First-principles data

Formula	Symmetry	System	Theory	Result
Cd1 Cu2 O4	#88	-	PBEsol+DMFT	largest persistent d-electron local moment in the paramagnet 0.017 Bohr magnetons; maximum equal-time d-shell moment 0.830 Bohr magnetons
La2Ir3RhGe4	P-4m2	-	PBEsol+DMFT	largest persistent d-electron local moment in the paramagnet 0.040 Bohr magnetons; maximum equal-time d-shell moment 1.192 Bohr magnetons; QP mass enhancement 1.011
Br4 Ti2 Zn1	#12	same cell size and shape as Ti$_2$HgBr$_4$	PBEsol+DMFT	largest persistent d-electron local moment in the paramagnet 0.253 Bohr magnetons; maximum equal-time d-shell moment 1.608 Bohr magnetons
Fe5RuPd4	Cmmm	-3% biaxial strain in the (100) plane, other dimensions held	PBEsol+DMFT	largest persistent d-electron local moment in the paramagnet 2.519 Bohr magnetons; maximum equal-time d-shell moment 2.751 Bohr magnetons